Calculated properties

## Ca2CoAgN [P4/mmm]
r²SCAN results
bulk modulus: 75 GPa

## TiPt₄Zn₂Ga [No. 123]
r²SCAN results
mean interband ε″ (800–2500 nm): 27

## Ra₃IrO₆ [No. 12]
r²SCAN results
m_e* along b: 1.1 m₀
effective mass of electrons at an angle of 4° to the crystallographic c axis: 1.6 m₀
electron effective mass at 4° from the normal to the bc plane: 7.4 m₀

## LaPuO2I2 [P4mm]
r2SCAN+rVV10 results
hole effective mass along the c axis: 35 m₀

## Rb₂YbCdAs₂ [No. 115]
r2SCAN+rVV10 results
mean atomic volume: 30.6 Å³/atom

## LaAuSnS [No. 166]
r2SCAN+rVV10 results
electric field gradient V_zz at La: 2.20 ×10²¹ V/m²
(V_xx − V_yy)/V_zz at the La site: 0.00
magnitude of C_Q(La): 11.0 MHz
max. NQR freq. (La): 2.35 MHz
electric field gradient V_zz at Sn: 5.79 ×10²¹ V/m²
(V_xx − V_yy)/V_zz at the Sn site: 0.00

## MnV₃S₈ [No. 186]
r²SCAN results
bulk modulus: 59 GPa

## Ba8Pd4Pt [R-3m]
r²SCAN results
density of states at the Fermi energy including spin-orbit interaction: 0.45 per eV per atom